Calculated properties

1. α-cristobalite SiO2(101) with single silanols (one OH per surface Si) at 4.9 per nm², reaction O-Hf(NEtMe)3* + H2Se → O-Hf(NEtMe)2(SeH)* + HNEtMe (co-reactant's ligand exchange; following O-H* + Hf(NEtMe)4 → O-Hf(NEtMe)3* + HNEtMe; the grafted Hf is bonded to one O and one OH of the surface), 1.63 nm² supercell: r2SCAN+rVV10 d(H–N) at the TS (bond formed) 1.37 angstrom, d(Hf–Se) at the TS (bond formed) 4.27 angstrom, d(Se–H) at the TS (bond cleaved) 1.73 angstrom, d(Hf–N) at the TS (bond cleaved) 2.13 angstrom, lower bound on the imaginary mode frequency at the first-order saddle point 592 cm-1
2. gaseous PHF2, name: difluorophosphine: ωB97X-D3(BJ) P–H interatomic distance 1.428 angstrom, centre-to-ligand P–F distance 1.591 angstrom, angle F-P-F 99 deg, narrowest F–P–H angle 95 deg, max. bond angle F-P-H 96 deg
3. polar orthorhombic (Pca21) HfO2 with Al on 12.5% of the cation sites and compensating vacancies on 3.12% of the O sites, with the dopants clustered on neighbouring sites, stress-free, Hf28Al4O62 cell, uniform polarization reversal with the polar and spacer layers swapping roles: PBEsol (remark: the same calculation in r2SCAN+rVV10 missed its lab check; real films switch at far lower fields) ideal coercive field from the steepest point of the switching energy profile, forward 13.3 MV/cm, backward intrinsic coercive field (maximum-slope estimate from the switching path) 13.7 MV/cm
4. [BaF(OH)(H2O)7](aq), distorted tricapped trigonal prismatic, singlet: ωB97M-V/SMD//B3LYP-D4 with no outer waters barium–fluorine Wiberg bond order (WBO) 0.03, Wiberg bond order of the Ba–hydroxide bond 0.06, greatest Ba–Ow Wiberg index among the water ligands 0.04
5. the gas-phase dissociative electron attachment e⁻ + ScH → Sc + H⁻: PBE0-D3(BJ)//ωB97X-D3(BJ) (remark: not checked against measurements; a ground state's spin is unsure) thermochemical threshold at 0 K 1.72 eV
6. Pca2₁ ZrO2 with 6.25% Y on cation sites, compensated by vacancies on 1.56% of O sites, (001) film with εxx = εyy = +1% in the film plane, one Zr30Y2O63 SQS supercell, homogeneous reversal, former spacer layers carrying the polarization afterwards and former polar layers acting as spacers: r2SCAN+rVV10 (remark: not checked against measurements) switching barrier Eb 28.6 meV per formula unit, energy offset of the reversed-polarization state from the starting state, without dopant migration 13.1 meV per formula unit, ferroelectric polarization Ps along c, half of the total reversal 2P_s 44.4 μC/cm2
7. gas-phase reaction HfI4 + cyclo[NHSiH2NHSiH2] → Hf(cyclo[NSiH2NHSiH2])I3 + HI, second reactant: a molecular model of a silazane ring of two Si; surface modeled: silicon nitride: PBE0-D3(BJ)//ωB97X-D3(BJ) (remark: not checked against measurements; a structure keeps a stray imaginary mode) ΔH_rxn at 298 K 26.5 kJ/mol
8. clean (010) face of orthorhombic NiSi (Pnma, shortest axis b), Cl atom (bonded to Si, and to Ni of the surface) of intact adsorbed Si2Cl6, adsorbate coverage of 0.89 per nm²: RPBE ΔSCF on r2SCAN+rVV10 geometries (remark: not checked against measurements; the thin slab distorts; the surface is metastable, as it has a lower form; at best metastable, as a reacted form is lower) Cl 2p3/2 XPS chemical shift referenced to Cl bonded to Si in the free Si2Cl6 molecule after addition of the adsorbate-free surface's work function -1.42 eV
9. non-crystalline In–Ga–Zn oxide with [In]:[Ga]:[Zn] = 1:1:4, Zn atom (bonded to 5 O; 4.00 Å from the defect) at an O vacancy holding one H (charge -1; as H on metal; the missing O was bonded to 4 Zn; nearest metals Zn at 1.9 Å, Zn at 2.1 Å, Zn at 2.1 Å, Zn at 2.8 Å and Zn at 3.0 Å): r2SCAN (remark: such values missed their lab check; a learned potential made the glass; it may ionize in a larger cell; metals trap two of the electrons, and in HSE06 such forms are almost never as stable as charge +1) ⁶⁷Zn quadrupolar coupling constant C_Q -19.5 MHz, quadrupolar asymmetry 0.57
10. gas-phase reaction WO2I2 → WOI2 + O: CCSD(T)//PBE0-D3(BJ) (remark: not checked against measurements) enthalpy of reaction at 298 K 675.4 kJ/mol
11. hexagonal GaN, vacancy–Fe complex (V_N–Fe_Ga), charge +2, spin 2, about Cs symmetry, nucleus: Ga with 4 N at 1.94 to 1.97 Å, 3.03 Å from the atom with the most spin, mean of 2 alike: HSE06 (remark: the isotropic part lacks core polarization) ⁶⁹Ga principal hyperfine coupling constant (smallest in magnitude) 7.22 MHz, intermediate-magnitude principal value of the ⁶⁹Ga hyperfine tensor 7.89 MHz, ⁶⁹Ga principal hyperfine coupling constant (largest in magnitude) 10.8 MHz
12. slab of hexagonal wurtzite GaN(0001) in contact on both sides with the B-terminated surface of short-circuited ZrB2(0001) electrodes, film thickness 8 cation planes, AlB2-structured ZrB2 strained in-plane to match the film, atomically sharp interfaces, single-domain state: RPBE on r2SCAN+rVV10 geometries (remark: the same calculation in HSE06 missed its lab check; sensitive to the k-mesh; a band edge is near the Fermi level in r2SCAN+rVV10, so carriers may spill into the film; in GaN, electron barriers came out too high and hole barriers too low) EC − EF at the interface that the polarisation points away from -0.01 eV, electron barrier height for polarization directed toward the interface 1.24 eV, EF − EV at the interface that the polarisation points away from 2.00 eV, depth of the valence-band maximum below the electrode Fermi level (P toward the interface) 0.74 eV